Computed values

Q: What does r²SCAN give for cubic intermetallic ScNi<sub>5</sub> [F-43m, #216]?
A: The net magnetic moment μ is 0.38 μB per atom.

Task: estimate the r²SCAN result for tetragonal intermetallic Sm<sub>5</sub>Zn<sub>4</sub>In [P4/mmm, #123] (remark: 4f moments left out; the magnetic order is undecided).
Answer: net magnetic moment μ 0.03 μB per atom

Q: What does HSE06 give for monoclinic lanthanum molybdenum oxide (LaMo<sub>5</sub>O<sub>8</sub>) [P2<sub>1</sub>/c, #14] (remark: the magnetic order is undecided)?
A: The net magnetic moment μ is 0.00 μB per atom.

Task: estimate the r2SCAN+rVV10 result for tetragonal As<sub>5</sub>BrSr<sub>8</sub> [I-4, #82].
Answer: net magnetic moment μ 0.00 μB per atom